In-Ga-Zn oxide (amorphous, 1:3:6 metal atomic ratio), Zn atom (with a share of the trapped electrons; neighbours O at 1.98, 2.01 and 2.16 Å; nearest metal Zn at 2.55 Å; 1.67 Å from the defect) at an O vacancy (charge 0; the missing O was bonded to 1 In, 1 Ga and 2 Zn; nearest metals Zn at 1.6 Å, Zn at 1.7 Å, In at 2.2 Å, Ga at 2.4 Å and Zn at 2.8 Å)
functional: HSE06 on r2SCAN geometries
remark: such values missed their lab check; a learned potential made the glass
electric quadrupole interaction constant C_Q(⁶⁷Zn): 22.0 MHz
quadrupolar asymmetry parameter ηQ: 0.51

thermal ALD of CuAl2 on Al-terminated θ-CuAl2(001) from [Cu(Me-amd)]2, then AlH(CH3)2, doses: 10 Pa for 2 s then 100 Pa for 10 s, with 5 s purges, Me-amd: N,N'-dimethylacetamidinate
functional: a mean-field microkinetic model on r2SCAN+rVV10//rev-vdW-DF2 (worse than guessing on published processes)
remark: this model missed its lab check; growth from the precursor alone may be false; the precursor already loosens a ligand as it lands; the model has no sink for the precursor's carbon, so any that stays limits growth; saturation is unsure, as dense layers rebuild the surface; the cycles deposit an excess of the co-reactant's metal, off the film's composition, with solid AlN favoured; the co-reactant alone keeps depositing its own metal; not yet steady
net GPC (Al, 200 °C): 2600 atoms/nm²
net GPC (Cu, 200 °C): 0.60 atoms/nm²
net GPC (Al, 300 °C): 400000 atoms/nm²
net GPC (Cu, 300 °C): 2.5 atoms/nm²

Ga–N bond-breaking reaction in the etching of GaN by aqueous HF2⁻ with NH4⁺, modeled by the Ga(OH)2(H2O)-NHGa(OH)2(H2O) cluster, 3 additional explicit water molecules, 1 M pre-associated etchant, alternative to the lowest pathway found, incoming group binds to the metal first
functional: ωB97M-V/C-PCM//B3LYP-D4
remark: this method missed its lab check; the metal has fewer neighbors than in many solids, so may react far more easily than its film; the metal may hold too few waters; ωB97M-V's barriers on metals are below measured ones; forms with a further bridge, which can be much lower, were left out
Δ‡G at 25 °C (greatest increase from the reactants or any preceding local minimum): 77.5 kJ/mol

Zn-site Al near the a-Al2O3/a-InGaZn4O7 interface, site in the amorphous InGaZn4O7 film, 2.4 Å off interface 2, CN = 4 (O)
functional: HSE06 hybrid DFT
remark: one site in one model; shallow levels aren't counted
lowest-formation-energy charge state across the whole amorphous InGaZn4O7 band gap: 1 e

AlRu (Pm-3m), self-supporting film (orientation (111), thickness 1.12 nm), thickness 13 atomic layers, two Al-terminated surfaces, plus an ordered top-side O adlayer, areal density 6.5 at./nm², T = 300 K, I ∥ [1-21]
functional: PBEsol on rescaled r2SCAN geometries
remark: not checked against measurements
Sharvin conductance per unit width with EF shifted by -0.2 eV: 9.71 G₀/nm
Sharvin conductance per unit width with EF shifted by -0.1 eV: 8.88 G₀/nm
Sharvin conductance per unit width with EF shifted by +0.1 eV: 6.59 G₀/nm
Sharvin conductance per unit width with EF shifted by +0.2 eV: 6.25 G₀/nm

monoanion [Au(NO3)(OH)]⁻ in water solution, linear, singlet, ligand bound by 1 O; ligand, in any protonation state: nitrate
functional: ωB97M-V/SMD//B3LYP-D4 with 12 explicit outer waters
net intrinsic atomic orbital charge of the outer-sphere water molecules: -0.23 e

4H-CSi, defect pair of H in an interstitial position and O in an interstitial position, spin magnetic moments of 1 and 0 μB in charge states 0 and -1, respectively, metastable in charge state 0
functional: DD-r2SCAN
remark: one charge is never the lowest (negative U); such values missed their lab check
reorganisation energy λ for q = 0, starting at the q = -1 equilibrium geometry: 0.50 eV
Huang–Rhys factor in charge state 0, starting from the geometry of charge state -1: 6.1
effective vibrational quantum ħΩ at charge 0 along the generalized coordinate Q between charge states 0 and -1: 75 meV
reorganisation energy λ for q = -1, starting at the q = 0 equilibrium geometry: 0.70 eV
Huang–Rhys factor in charge state -1, starting from the geometry of charge state 0: 7.6
effective vibrational quantum ħΩ at charge -1 along the generalized coordinate Q between charge states 0 and -1: 90 meV

H–Ge(100)(2×1) with one Ge–H bond per dimer atom, O atom (in HO3; bonded to O, and to Ge of the surface) of reacted O3 (turned into HO3 (with H from the slab, on Ge)), at a coverage of 0.78/nm²
functional: r2SCAN+rVV10
remark: other products may be lower
d(O–O): 1.43 Å
adsorbate–surface O–Ge bond length: 1.84 Å
z − z(top heavy atom of the adsorbate-free surface): 1.6 Å

layered hexagonal phase of GaN containing calcium at 4.17% and tin at 4.17% of the cation sites, constrained to stay flat, unstressed, disorder represented by a single Ga44Ca2Sn2N48 quasirandom cell
functional: DFT (PBEsol)
remark: not checked against measurements
unit-cell parameter a: 3.353 Å
c-axis length: 4.712 Å

amorphous Ga-Zn-O with Ga:Zn = 1:2, Ga atom (bonded to 4 O; 2.66 Å from the defect) at interstitial H (charge -1; as a hydroxyl; nearest metals Zn at 2.2 Å, Zn at 2.4 Å, Zn at 2.4 Å, Zn at 2.5 Å and Zn at 2.6 Å)
functional: r2SCAN meta-GGA
remark: such values missed their lab check; a learned potential made the glass; metals trap two of the electrons, and in HSE06 such forms are almost never as stable as charge +1; includes a lasting rearrangement of the glass
nuclear quadrupole coupling constant C_Q of ⁷¹Ga: 15.4 MHz
quadrupolar asymmetry parameter ηQ: 0.44

Si3N4 on (111) silicon, Si atom (bonded to 4 N at 1.69 to 1.90 Å; 3.3 Å from the defect's centre; 1.4 Å into the amorphous Si3N4 from the interface) at an N vacancy (charge +1; 1.2 Å into the amorphous Si3N4 from the interface) in a stack
functional: PBEsol ΔSCF on HSE06 geometries
remark: atoms' shifts narrowly missed their lab check; one small model of the interface; atoms move off their sites; the frozen core made Si's shifts 12% too large in test molecules; includes this model's interface dipole
Si 2p binding energy minus its mean over interior atoms of the silicon without the defect: 3.06 eV
initial-state contribution to the Si 2p core-level shift relative to the mean line position inside the defect-free Si: 2.09 eV
total minus initial-state Si 2p binding energy shift, both relative to the interior average of the defect-free Si: 0.97 eV

oxygen interstitial close to the amorphous HfO2/amorphous InGaZnO4 interface, layer: amorphous HfO2, distance from interface 2: 5.5 Å, bonded atoms: 2 Hf + 1 O (charge +2), 3 Hf (charge -2)
functional: HSE06 hybrid DFT
remark: one site in one model
spin-only total magnetic moment of the supercell, charge state -2: 0.00 Bohr magnetons
length of the shortest bond formed by the O atom, with Hf, charge state -2: 1.999 Å
intrinsic atomic orbital charge, O atom, q = -2: -0.75 e

gaseous RuF2(OH), name: difluoro(hydroxo)ruthenium
functional: G0W0@ωB97X-D3(BJ)//ωB97X-D3(BJ)
remark: not checked against measurements
ionization energy of occupied level 13, counted from the highest, degenerate levels grouped: 15.1 eV
ionization energy of occupied level 14, counted from the highest, degenerate levels grouped: 16.2 eV
ionization energy of occupied level 15, counted from the highest, degenerate levels grouped: 16.4 eV
ionization energy of occupied level 16, counted from the highest, degenerate levels grouped: 16.9 eV
ionization energy of occupied level 17, counted from the highest, degenerate levels grouped: 17.3 eV
ionization energy of occupied level 18, counted from the highest, degenerate levels grouped: 30.8 eV

α-cristobalite SiO2(101) with 4.9 single silanols per nm², band of the antisymmetric C-H stretch of CH3 bonded to Si (6 modes per cell) at the reacting site before the step O-SiMe3* + HfCl4 → O-HfCl3* + SiMe3Cl (earlier: SiMe3(NMe2) binds at O-H and loses NMe2 as HNMe2), 1.6 nm² cell
functional: DFT (PBEsol)
remark: not checked against measurements; rough, from few k-points
integrated IR absorption intensity per cell, summed over both in-plane polarisations: 15 km/mol

gaseous HfCl2(NH2), name: amidodichlorohafnium
functional: binary-encounter-Bethe (BEB) theory on G0W0 levels//ωB97X-D3(BJ)
remark: not checked against measurements
electron-impact TICS at 50 eV: 14.0 Å²
electron-impact TICS at 70 eV: 14.5 Å²
electron-impact TICS at 100 eV: 13.8 Å²
electron-impact TICS at 200 eV: 10.7 Å²
electron-impact TICS at 500 eV: 6.17 Å²
electron-impact TICS at 1000 eV: 3.71 Å²

atomic Cl adsorbed on Si-terminated tetragonal MoSi2(112) precovered with 3.6 (Cp) per nm², 1.65 nm² cell
functional: optB88-vdW//rev-vdW-DF2
remark: the same calculation in rev-vdW-DF2 missed its lab check on clean surfaces; the search may have missed a lower arrangement of the layer
E_ads (negative if bound): -3.45 eV